ZrSi metallic glass (atomic ratio Zr:Si = 68:32)
functional: DFT-r2SCAN
remark: a learned potential made the glass
Young's modulus (Y): 113.272 GPa

NiAlNbW metallic glass (atomic ratio Ni:Al:Nb:W = 59:22:12:7)
functional: DFT-r2SCAN
remark: a learned potential made the glass; the density missed its lab check
Young's modulus (Y): 132.966 GPa
mean coordination by solid-angle shells: 12.337
mean bond length by solid-angle shells: 2.642 Å

FeNbB metallic glass (atomic ratio Fe:Nb:B = 62:12:26)
functional: DFT-r2SCAN
remark: a learned potential made the glass; the density missed its lab check
Young's modulus (Y): 173.295 GPa
mean coordination by solid-angle shells: 11.935
mean bond length by solid-angle shells: 2.493 Å

FeGeB metallic glass (atomic ratio Fe:Ge:B = 71:6:23)
functional: DFT-r2SCAN
remark: a learned potential made the glass
Young's modulus (Y): 153.853 GPa